Computed values

formula & symmetry & case & functional & remark & result \\
\hline
clean ($\bar{1}$11) face of HfO$_{2}$ in the monoclinic phase & - & O atom (in C3H7O; bonded to C, and to Hf of the surface) of the adsorbed product of the step Ti(OiPr)4 → Ti(OiPr)3* + OiPr*, areal coverage of 0.76 per square nanometer & PBEsol ΔSCF on r²SCAN+rVV10 geometries & not checked against measurements; the product may have lower forms & O 1s BE shift vs. O bound to C and Ti in TTIP vapor -0.90 eV \\
ruthenium aluminide & #221 & potassium diffusion by exchange with a vacancy, substitutional on the Al site, paired with V_Al & r2SCAN & a structure wasn't relaxed in its final electronic state; in the lowest pair an atom of Ru has filled the Al vacancy and left its own site empty & Bader charge on K in the most stable configuration 0.49 e; magnetic moment of the potassium atom in the minimum-energy configuration 0 μB; ground-state relaxation volume 8.6 Å^3; minimum K-Ru distance in the ground state 2.59 Å; minimum K-Al distance in the ground state 2.74 Å \\
α-cristobalite SiO$_{2}$(101) slab with 4.9 single Si–OH groups per square nanometer of surface & - & reaction O-H* + SnMe4 → O-SnMe3* + CH4 (first ligand exchange), A$_{cell}$ = 1.63 nm² & HSE06-D3(BJ)//r²SCAN+rVV10 & r2SCAN+rVV10 missed its lab check on barriers & activation energy from the adsorbed state 1.23 eV; energy of the transition state with respect to the infinitely separated reactants 0.68 eV; reverse barrier height measured from the adsorbed product state 2.15 eV; largest energy rise from any state to any later state along the reaction coordinate, including product desorption 1.23 eV \\
Ba-site co-substituted BaZrO$_{3}$ perovskite (1 Bi + 1 Na, 8-f.u. cell) & - & most stable of the arrangements considered, mechanically free, symmetry Pm, pseudocubic a, b, c from shortest to longest & LDA & not checked against measurements & unit cell parameter a 4.116 Å; b-axis lattice constant 4.140 Å; lattice constant c 4.151 Å; V/Z 70.73 Å^3; avg. ∠M–X–M (X = anion linking MX₆ octahedra) 167.9 deg; maximum absolute deviation of the lattice angles α, β, γ from 90° 0.2 deg \\
bare tetragonal SrTiO3(001), TiO2-ended & - & etch step CH2F2(g) → CH2F (on 1 O and 1 Ti) + F (on 1 Ti) (CH2F2 breaking its C-F bond), 1.21 nm² cell & r²SCAN+rVV10 & not checked against measurements & activation energy from the adsorbed state 1.32 eV; E$_{TS}$ relative to the separated reactants 0.63 eV; barrier height for the reverse reaction 2.92 eV; maximum energy climb along the reaction path, from any state to a later one 1.32 eV \\
TiSi$_{2}$O$_{6}$ (amorphous) & - & one Cl2 molecule, at one cell's bottleneck, in a ring of 1 Ti, 5 Si and 6 O atoms, centred 1.86 Å from the nearest atom of the undisturbed glass, closest contact Cl to O 2.69 Å & r²SCAN+rVV10 & not checked against measurements; a learned potential made the glass; for the intact gas, which may also react with the glass & permeation barrier (highest point on the lowest-barrier path through the glass, relative to the free gas) 1.96 eV; migration barrier from the lowest-energy site to the highest saddle point on the most favorable path through the glass 2.41 eV; change in the permeation barrier due to zero-point motion 0.05 eV \\
gas-phase oxidative addition NbCp(CO)3 + H2O → NbHCp(OH)(CO)3 & - & - & transition-state theory with Eckart tunneling on PBE0-D3(BJ)//ωB97X-D3(BJ) & the same calculation in ωB97M-V missed its lab check on rates; may be far slower at low pressure & log₁₀ of the rate coefficient in cm³ molecule⁻¹ s⁻¹ at 100 °C in the high-pressure limit -17.4; log₁₀ of the rate coefficient in cm³ molecule⁻¹ s⁻¹ at 200 °C in the high-pressure limit -16.6; log₁₀ of the rate coefficient in cm³ molecule⁻¹ s⁻¹ at 300 °C in the high-pressure limit -16.0; log₁₀ of the rate coefficient in cm³ molecule⁻¹ s⁻¹ at 400 °C in the high-pressure limit -15.6 \\
bare non-crystalline Al$_{2}$O$_{3}$ & - & surface O atom (bonded to 2 Al, and to Si of the adsorbate; 0.1 Å above the adsorbate-free surface's top heavy atom) beside reacted SiMe3Cl (split into C3H9Si (on O) and Cl (on Al)), areal coverage of 0.90 per square nanometer & r²SCAN ΔSCF on r²SCAN+rVV10 geometries & its lab check passed, but had no case like this; one small patch, and a learned potential made the glass; other products may be lower & E$_{B}$(O 1s) (adsorbate-free surface E$_{vac}$ = 0, calibrated to one experimental line) 537.74 eV; O 1s binding energy shift relative to the substrate peak 0.87 eV; initial-state component of the O 1s binding energy shift with respect to the substrate line 0.85 eV; final-state component of the O 1s CLS (referenced to the substrate line) 0.02 eV \\
the aqueous cleavage of the Al-O bond of AlF2(H2O)-OAl(OH)2(H2O) (a cluster model of Al2O3) by F⁻ & - & 3 further explicit waters, etchant at 1 mol/L, a path on which the metal first binds the new group & r²SCAN-D4/SMD//B3LYP-D4 & this method missed its lab check; the change with temperature is unreliable; the metal has fewer neighbors than in many solids, so may react far more easily than its film; the metal may hold too few waters; ωB97M-V's barriers on metals are below measured ones; forms with a further bridge, which can be much lower, were left out & log10(k$_{Eyring}$/s⁻¹) per bond at 80 °C with 1 mol/L etchant 7.3 \\
reaction Si3H8* → SiH3SiH2* + SiH3* on Ni/Si-terminated NiSi(111) precovered with 1.9 dmap per nm² & - & 1.54 nm² cell, dmap: 1-dimethylamino-2-propoxide & r²SCAN+rVV10//rev-vdW-DF2 & the same calculation in rev-vdW-DF2 missed its lab check on clean surfaces' barriers; an adsorbed state may be short-lived; it may split as it lands; the layer has a lower arrangement that the search missed; getting through the layer probably has a higher barrier; only an estimate, as no saddle converged & activation energy (E$_{a}$) relative to the adsorbed reactant state 0.28 eV \\
dissociation of adsorbed SiCl$_{2}$F into adsorbed SiCl$_{2}$ and F on Si/Ti-terminated C54 TiSi$_{2}$(131) (a < b < c setting) & - & - & rev-vdW-DF2 & not checked against measurements & ΔE$_{r}$ (each adsorbed species calculated separately) -0.79 eV \\
Rh(111) (clean) & - & band of the in-plane vibration of H bonded to three Rh (the lower in wavenumber of 2 such; one mode per cell) at the reacting site after the step SiH2Cl* → SiH2* + Cl* (earlier: SiH2Cl2 dissociates at its bond to Cl), 1.0 nm² per periodic cell & PBEsol & not checked against measurements; the product may have lower forms & infrared intensity I$_{⊥}$ (per cell, field perpendicular to the surface plane) 0.1 km/mol \\
gas-phase conversion of WOF$_{4}$ to WO(PH$_{2}$)F$_{3}$ via protonolysis by PH$_{3}$ with release of HF & - & - & transition-state theory with Eckart tunneling on ωB97M-V//ωB97X-D3(BJ) & this method missed its lab check on rates & log₁₀ reaction probability per collision (100 °C, high-pressure limit) -20.6; log₁₀ reaction probability per collision (200 °C, high-pressure limit) -17.1; log₁₀ reaction probability per collision (300 °C, high-pressure limit) -14.8; log₁₀ reaction probability per collision (400 °C, high-pressure limit) -13.2 \\
unmodified nickel (111) & - & ordered monolayer of the phosphonic acid C8H19O3P (R-PO(OH)2 → RPO3* + H2, R = octyl), 3.21 × 10¹⁴ molecules/cm², 1 per cell & rev-vdW-DF2 & this kind of calculation missed its lab check; such changes were mostly too negative & WF shift vs. uncoated substrate -0.99 eV \\
amorphous indium-gallium oxide (1:2 In:Ga) & - & Ga atom (with a share of the trapped electrons; neighbours O at 1.88, 1.96 and 2.00 Å; nearest metal In at 2.77 Å; 1.57 Å from the defect) at an O vacancy holding one H (charge -1; as H on metal; the missing O was bonded to 3 Ga; nearest metals Ga at 1.6 Å, In at 2.2 Å, Ga at 2.3 Å, Ga at 2.9 Å and Ga at 3.4 Å) & LAK on r²SCAN geometries & such values missed their lab check; a learned potential made the glass; metals trap two of the electrons, and in HSE06 such forms are almost never as stable as charge +1 & gallium-71 quadrupolar coupling C_Q 24.8 MHz; EFG asymmetry parameter η 0.73 \\
gaseous CF3NO & - & name: trifluoronitrosomethane & binary-encounter-Bethe (BEB) theory on G0W0 levels//ωB97X-D3(BJ) & not checked against measurements & ⟨σ$_{ion}$ v⟩ for Maxwellian electrons at kT_e = 2 eV 4.1e-17 m³/s; ⟨σ$_{ion}$ v⟩ for Maxwellian electrons at kT_e = 3 eV 4.5e-16 m³/s; ⟨σ$_{ion}$ v⟩ for Maxwellian electrons at kT_e = 5 eV 4.1e-15 m³/s; ⟨σ$_{ion}$ v⟩ for Maxwellian electrons at kT_e = 10 eV 3.1e-14 m³/s \\
OsAl & Pm-3m & interstitial P, under 1 bar of P2, if no compound forms & RPBE on rescaled r²SCAN geometries & not checked against measurements & log₁₀ c$_{eq}$ (dissolved P atoms per host atom, T = 100 °C) -43.7; log₁₀ c$_{eq}$ (dissolved P atoms per host atom, T = 400 °C) -26.5; log₁₀ c$_{eq}$ (dissolved P atoms per host atom, T = 800 °C) -18.4 \\
Si0.5Ge0.5(100)-(2×1), with one H on each dimer atom & - & etch step (*Ge)2(*SiH)Ge• + CH3Cl(g) → (*Ge)2(*SiH)GeCl + CH3(g) (the dangling bond taking Cl from CH3Cl), 1.22 nm² cell & HSE06-D3(BJ)//r²SCAN+rVV10 with a ωB97M-V cluster correction & not checked against measurements; one random arrangement of the alloy & reactant adsorption energy (negative if bound) -0.28 eV; energy of reaction for infinitely separated reactants and products -0.01 eV; ΔE$_{rxn}$ from isolated reactants to adsorbed products (before desorption) -0.06 eV; desorption energy E$_{des}$ of the volatile product 0.05 eV \\
unmodified niobium (110) & - & ordered monolayer of the carboxylic acid C5H10O2 (R-COOH → RCOO* + ½ H2, R = butyl), 3.72 × 10¹⁴ molecules/cm², 2 per cell & rev-vdW-DF2 & a carboxylate has bent over, and binds through its carbon too & N$_{gauche}$ in the tails 0 per cell; mean number of surface anchoring bonds 8 per molecule; average adsorbate–substrate bond length d(O–Nb) 2.22 Å; average adsorbate–substrate bond length d(C–Nb) 2.50 Å \\
aqueous conversion of [Ce(C2H3O2)2(OH)(H2O)3] (distorted dodecahedral, doublet, ligand bound by 4 carboxyl O) to [Ce(C2H3O2)2(OH)(H2O)2] (pentagonal bipyramidal, doublet, ligand bound by 4 carboxyl O) & - & balanced by liquid water; ligand, in any protonation state: acetate & PBE0-D3(BJ)/SMD//B3LYP-D4 with no outer waters & not checked against measurements & standard Gibbs energy change at 25 °C 0.3 kJ/mol \\
gallium(III) nitride & - & beryllium dopant on a gallium site adjacent to a fluorine dopant on a nitrogen site, charge -1, C1 but nearly Cs symmetry, local vibrational mode: the 2nd highest of 4, in a phonon gap & RPBE at r²SCAN's lattice & its lab check passed, but had no case like this & harm. freq. 468 cm^-1 \\
the aqueous cleavage of the Si-O bond of SiF-O at a bridgehead of the cage Si(OSiH2O)3SiH (a cluster model of SiO2) by F⁻ & - & 3 further explicit waters, etchant at 1 mol/L, an alternative to the lowest path found, associative path & LC-ωPBE-D3(BJ)/SMD//B3LYP-D4 & this method missed its lab check & Gibbs free energy of activation ΔG‡ at 25 °C for the greatest climb from the reactants or any previously reached minimum 59.8 kJ/mol \\
amorphous indium-zinc oxide (1:1 In:Zn) & - & Zn atom (bonded to 4 O; 3.48 Å from the defect) at an O vacancy holding one H (charge -1; as H on metal; the missing O was bonded to 1 In and 2 Zn; nearest metals Zn at 1.7 Å, In at 1.9 Å, Zn at 2.0 Å, Zn at 3.1 Å and Zn at 3.4 Å) & LAK on r²SCAN geometries & such values missed their lab check; a learned potential made the glass; it may ionize in a larger cell; metals trap two of the electrons, and in HSE06 such forms are almost never as stable as charge +1 & QCC C_Q for Zn-67 35.2 MHz \\
Ar segregated at the Σ9 (114)[1$\bar{1}$0] symmetric tilt grain boundary in bcc Mo & - & solute at the most compressed Mo site of the GB, 1 atom per 0.84 nm² & r2SCAN & this method missed its lab check; the solute relaxes over 1 Å off that site & segregation energy relative to a substitutional site in bulk Mo (negative = favorable segregation) -1.43 eV \\